DFT results

Within r2SCAN+rVV10, B4As3P (space group P63mc) is found to have a total magnetic moment per atom of 0.0 μB per atom.
Within GGA-PBEsol, BaCaIn₂Pd₃PtTl₂ (space group #6) is found to have a total magnetic moment per atom of 0.0 μB per atom.
Within HSE, AgAl₁₆Ga₇In₈O₄₈ (space group #1) is found to have a total magnetic moment per atom of 0.0 μB per atom.
Sc2SiSb (space group Cmcm) was studied in r²SCAN, where its total magnetic moment per atom equals 0.0 μB per atom.
F₄GaIn (space group #14) was studied in r²SCAN, where its total magnetic moment per atom equals 0.0 μB per atom.
Within r²SCAN, Lu2GeO5 (space group C2/c) is found to have a total magnetic moment per atom of 0.0 μB per atom.
Within r²SCAN, F₆K₂Os (space group #164) (remark: the magnetic order is undecided) is found to have a total magnetic moment per atom of 0.0 μB per atom.
Rb4Ir4Pt4Ge3SiAs4 (space group C2) was studied in r²SCAN, where its total magnetic moment per atom equals 0.0 μB per atom.